{"compound": "HCl/a-Al2O3 with 7.2 surface OH groups per nm²", "system": "coverage 0.90 per nm², reacted: split into Cl (on Al) and H (on O), 1 Cl-H bond opened", "method": "r2SCAN+rVV10", "remark": "not checked against measurements; one small patch, and a learned potential made the glass; the surface is metastable, as it has a lower form; other products may be lower", "reactive adsorption energy E_ads vs. gas-phase adsorbate (more negative = stronger binding) [eV]": -1.43}
{"compound": "BuSH adsorbed on Mo(110), with half a layer of O in threefold hollows (2×1)", "system": "coverage 0.89 per nm², reacted: split into C4H9S (on Mo) and H (on Mo), 1 S-H bond opened", "method": "vdW-DF2", "remark": "not checked against measurements; other products may be lower", "reactive adsorption energy E_ads vs. gas-phase adsorbate (more negative = stronger binding) [eV]": -1.52}
{"compound": "NMe3 adsorbed on amorphous SiO2 with 4.1 OH per nm²", "system": "coverage 0.69 per nm², reacted: C3H10N (with H from the surface, unbound)", "method": "RPBE-D3//r2SCAN+rVV10", "remark": "the same calculation in r2SCAN+rVV10 missed its lab check; one small patch, and a learned potential made the glass; the surface is metastable, as it has a lower form; other products may be lower", "reactive adsorption energy E_ads vs. gas-phase adsorbate (more negative = stronger binding) [eV]": -1.24}
{"compound": "SiMe2Cl2 adsorbed on amorphous HfO2 with 6.7 OH per nm²", "system": "coverage 0.84 per nm², reacted: split into SiC2H6Cl (on O) and Cl (on Hf), 1 Si-Cl bond opened", "method": "RPBE-D3//r2SCAN+rVV10", "remark": "not checked against measurements; one small patch, and a learned potential made the glass; other products may be lower", "reactive adsorption energy E_ads vs. gas-phase adsorbate (more negative = stronger binding) [eV]": -1.54}
{"compound": "adsorbed CF2 on bare Ta(110)", "system": "coverage 0.81 per nm², reacted: split into CF (on Ta) and F (on Ta), 1 C-F bond opened", "method": "vdW-DF2", "remark": "the same calculation in r2SCAN+rVV10 missed its lab check; other products may be lower", "reactive adsorption energy E_ads vs. gas-phase adsorbate (more negative = stronger binding) [eV]": -5.30}
{"compound": "SiF4 adsorbed on bare rutile-phase TiO2(110)", "system": "coverage 0.87 per nm², reacted: split into SiF3 (on O and Ti) and F (on Ti), 1 Si-F bond opened", "method": "ωB97M-V//r2SCAN+rVV10", "remark": "not checked against measurements; depends on the slab's thickness; other products may be lower", "reactive adsorption energy E_ads vs. gas-phase adsorbate (more negative = stronger binding) [eV]": -1.71}
{"compound": "ClF3 adsorbed on bare monoclinic ZrO2(-111)", "system": "coverage 0.75 per nm², reacted: split into FCl (on O and Zr) and 2 × F (on Zr), 2 Cl-F bonds opened", "method": "RPBE-D3//r2SCAN+rVV10", "remark": "not checked against measurements; other products may be lower", "reactive adsorption energy E_ads vs. gas-phase adsorbate (more negative = stronger binding) [eV]": -3.48}
{"compound": "HBr adsorbed on a β-Si3N4(0001) surface terminated with 6.0 NH2 nm⁻² and 6.0 NH nm⁻²", "system": "coverage 0.67 per nm², reacted: split into Br (unbound) and H (on N), 1 Br-H bond opened", "method": "rev-vdW-DF2//r2SCAN+rVV10", "remark": "not checked against measurements; other products may be lower", "reactive adsorption energy E_ads vs. gas-phase adsorbate (more negative = stronger binding) [eV]": -1.11}
{"compound": "AlMe3 adsorbed on bare amorphous InGaZnO4", "system": "coverage 0.86 per nm², reacted: split into AlC2H6 (on O and Zn) and CH3 (on In), 1 Al-C bond opened", "method": "r2SCAN+rVV10", "remark": "not checked against measurements; one small patch, and a learned potential made the glass; counts from the monomer, though the vapour can be largely dimers; other products may be lower", "reactive adsorption energy E_ads vs. gas-phase adsorbate (more negative = stronger binding) [eV]": -3.76}
{"compound": "adsorbed InCl3 on bare Cu(111)", "system": "coverage 1.14 per nm², reacted: split into InCl (on Cu) and 2 × Cl (on Cu), 2 In-Cl bonds opened", "method": "rev-vdW-DF2", "remark": "the same calculation in r2SCAN+rVV10 missed its lab check; counts from the monomer, though the vapour can be largely dimers; other products may be lower", "reactive adsorption energy E_ads vs. gas-phase adsorbate (more negative = stronger binding) [eV]": -2.56}
{"compound": "Ga(CH3)3/GaAs(110) (clean surface)", "system": "coverage 0.74 per nm², reacted: split into GaC2H6 (on As) and CH3 (on Ga), 1 Ga-C bond opened", "method": "r2SCAN+rVV10", "remark": "this method missed its lab check; other products may be lower", "reactive adsorption energy E_ads vs. gas-phase adsorbate (more negative = stronger binding) [eV]": -1.41}
{"compound": "RuO4 adsorbed on Si(100)-(2×1), with one OH and one H on each dimer, and every OH on the same side of the row", "system": "coverage 0.85 per nm², reacted: split into RuO2 (on Si) and 2 × O (on Si), 2 Ru-O bonds opened", "method": "r2SCAN+rVV10", "remark": "not checked against measurements; other products may be lower", "reactive adsorption energy E_ads vs. gas-phase adsorbate (more negative = stronger binding) [eV]": -7.89}
{"compound": "Zr(NMe2)4 adsorbed on Si0.5Ge0.5(100), with OH on each dimer's Si and H on its Ge, on alternate sides of the row", "system": "coverage 0.82 per nm², reacted: ZrC8H25N4 (with H from the surface, on O)", "method": "r2SCAN+rVV10", "remark": "not checked against measurements; one random arrangement of the alloy; other products may be lower", "reactive adsorption energy E_ads vs. gas-phase adsorbate (more negative = stronger binding) [eV]": -2.43}
{"compound": "TaF5 on bare C54-phase TiSi2(001)", "system": "coverage 0.64 per nm², reacted: split into TaF4 (on Si and Ti) and F (on Ti), 1 Ta-F bond opened", "method": "optB88-vdW", "remark": "not checked against measurements; the thin slab distorts; counts from the monomer, though the vapour can be largely dimers; the surface is metastable, as it has a lower form; other products may be lower", "reactive adsorption energy E_ads vs. gas-phase adsorbate (more negative = stronger binding) [eV]": -3.53}
{"compound": "adsorbed SF6 on bare Ti(0001)", "system": "coverage 0.84 per nm², reacted: split into SF (on Ti) and 5 × F (on Ti), 5 S-F bonds opened", "method": "rev-vdW-DF2", "remark": "the same calculation in r2SCAN+rVV10 missed its lab check; the program warned about an electronic state; other products may be lower", "reactive adsorption energy E_ads vs. gas-phase adsorbate (more negative = stronger binding) [eV]": -20.12}
{"compound": "NF3/β-Ga2O3(010) (clean surface)", "system": "coverage 0.73 per nm², reacted: split into NO (with O from the surface, unbound) and 3 × F (on Ga), 3 F-N bonds opened", "method": "ωB97M-V//r2SCAN+rVV10", "remark": "not checked against measurements; the surface is metastable, as it has a lower form; other products may be lower", "reactive adsorption energy E_ads vs. gas-phase adsorbate (more negative = stronger binding) [eV]": -7.47}